When the reaction RuCp2(g) + 10 NH3(g) → Ru(s) + 10 HCN(g) + 15 H2(g) is calculated with optB88-vdW//rev-vdW-DF2 (remark: this method missed its lab check, putting depositions too far uphill), the reaction energy (electronic) is 18.99 eV, the ΔG at 200 °C with each gas at 1 bar is 6.39 eV, the ΔG at 300 °C with each gas at 1 bar is 4.49 eV and the ΔG at 400 °C with each gas at 1 bar is 2.54 eV.
We ran rev-vdW-DF2 on the reaction Ir(EtCp)(CO)2(g) + 1/4 O2(g) → Ir(s) + cyclo[C(CHCH3)CHCHCHCH](g) + 2 CO(g) + 1/2 H2O(g) (remark: this method missed its lab check, putting depositions too far uphill) and found that its reaction energy (electronic) is 1.16 eV, its ΔG at 200 °C with each gas at 1 bar is -0.65 eV, its ΔG at 300 °C with each gas at 1 bar is -1.00 eV and its ΔG at 400 °C with each gas at 1 bar is -1.34 eV.
When MoCl4(g) + 6 SiH2Cl2(g) → MoSi2(s) + 4 SiCl4(g) + 6 H2(g) is calculated with optB88-vdW//rev-vdW-DF2 (remark: this method missed its lab check, putting depositions too far uphill), the reaction energy (electronic) is -3.73 eV, the ΔG at 200 °C with each gas at 1 bar is -4.58 eV, the ΔG at 300 °C with each gas at 1 bar is -4.71 eV and the ΔG at 400 °C with each gas at 1 bar is -4.85 eV.
We ran r2SCAN+rVV10//rev-vdW-DF2 on the reaction RhCp(CO)2(g) + 23/12 O2(g) → Rh(s) + 2/3 CpH(g) + 5/3 CO2(g) + 2 CO(g) + 1/2 H2O(g) (remark: this method missed its lab check, putting depositions too far uphill) and found that its reaction energy (electronic) is -6.44 eV, its ΔG at 200 °C with each gas at 1 bar is -7.73 eV, its ΔG at 300 °C with each gas at 1 bar is -7.98 eV and its ΔG at 400 °C with each gas at 1 bar is -8.23 eV.
When the reaction Pt(MeCp)(CH3)3(g) + 1/3 Si3H8(g) → PtSi(s) + cyclo[C(CH2)CHCHCHCH](g) + 3/2 C2H4(g) + 10/3 H2(g) is calculated with RPBE//rev-vdW-DF2 (remark: this method missed its lab check, putting depositions too far uphill), the reaction energy (electronic) is -0.02 eV, the ΔG at 200 °C with each gas at 1 bar is -3.14 eV, the ΔG at 300 °C with each gas at 1 bar is -3.68 eV and the ΔG at 400 °C with each gas at 1 bar is -4.22 eV.
When the reaction MoO2F2(g) + 1/2 chd(g) → Mo(s) + 1/3 C6H6(g) + CO2(g) + 2 HF(g) (chd: 1,3-cyclohexadiene) is calculated with RPBE//rev-vdW-DF2 (remark: this method missed its lab check, putting depositions too far uphill), the reaction energy (electronic) is 1.44 eV, the ΔG at 200 °C with each gas at 1 bar is 0.32 eV, the ΔG at 300 °C with each gas at 1 bar is 0.09 eV and the ΔG at 400 °C with each gas at 1 bar is -0.14 eV.
When the reaction RhH(PF3)4(g) + 1/3 Si3H8(g) → RhSi(s) + 4 PF3(g) + 11/6 H2(g) is calculated with r2SCAN+rVV10//rev-vdW-DF2 (remark: this method missed its lab check, putting depositions too far uphill), the reaction energy (electronic) is 0.84 eV, the ΔG at 200 °C with each gas at 1 bar is -2.45 eV, the ΔG at 300 °C with each gas at 1 bar is -3.06 eV and the ΔG at 400 °C with each gas at 1 bar is -3.67 eV.
We ran rev-vdW-DF2 on the reaction Ni(iPr-dad)2(g) + SiH3CH3(g) → NiSi(s) + 11/3 CH3CCH(g) + 2 CH3CN(g) + 2 HCN(g) + 23/3 H2(g) (iPr-dad: 1,4-diisopropyl-1,4-diazabutadiene) (remark: this method missed its lab check, putting depositions too far uphill) and found that its reaction energy (electronic) is 13.75 eV, its ΔG at 200 °C with each gas at 1 bar is 2.16 eV, its ΔG at 300 °C with each gas at 1 bar is 0.17 eV and its ΔG at 400 °C with each gas at 1 bar is -1.85 eV.
We ran optB88-vdW//rev-vdW-DF2 on the reaction IrCp(CO)2(g) + Al(CH3)3(g) + H2(g) → IrAl(s) + CpH(g) + 1/3 C2H2(g) + 2 CO(g) + 7/3 CH4(g) (remark: this method missed its lab check, putting depositions too far uphill) and found that its reaction energy (electronic) is -1.13 eV, its ΔG at 200 °C with each gas at 1 bar is -2.56 eV, its ΔG at 300 °C with each gas at 1 bar is -2.87 eV and its ΔG at 400 °C with each gas at 1 bar is -3.16 eV.
When the reaction 2 Ni(tmeda)Cl2(g) + 8/7 SiH3CH3(g) → Ni2Si(s) + 2 tmeda(g) + 1/7 SiCl4(g) + 8/7 CH3(g) + 24/7 HCl(g) (tmeda: tetramethylethylenediamine) is calculated with optB88-vdW//rev-vdW-DF2 (remark: this method missed its lab check, putting depositions too far uphill), the reaction energy (electronic) is 2.09 eV, the ΔG at 200 °C with each gas at 1 bar is -0.94 eV, the ΔG at 300 °C with each gas at 1 bar is -1.49 eV and the ΔG at 400 °C with each gas at 1 bar is -2.05 eV.
We ran RPBE//rev-vdW-DF2 on the reaction Ni(dmap)2(g) + 2 SiH4(g) → NiSi2(s) + CH3N(CH3)CH2C(CH3)O(g) + CH3CHCH2(g) + CH3NCH2(g) + 4 H2(g) + H2O(g) (dmap: 1-dimethylamino-2-propoxide) (remark: this method missed its lab check, putting depositions too far uphill) and found that its reaction energy (electronic) is -0.81 eV, its ΔG at 200 °C with each gas at 1 bar is -5.00 eV, its ΔG at 300 °C with each gas at 1 bar is -5.78 eV and its ΔG at 400 °C with each gas at 1 bar is -6.58 eV.
When the reaction 3 Ir(CH2CHCH2)(CO)3(g) + 15 SiH2I2(g) → Ir3Si5(s) + 10 SiHI3(g) + 3 CH3CHCH2(g) + 9 CO(g) + 17/2 H2(g) is calculated with r2SCAN+rVV10//rev-vdW-DF2 (remark: this method missed its lab check, putting depositions too far uphill), the reaction energy (electronic) is -1.66 eV, the ΔG at 200 °C with each gas at 1 bar is -9.13 eV, the ΔG at 300 °C with each gas at 1 bar is -10.57 eV and the ΔG at 400 °C with each gas at 1 bar is -12.01 eV.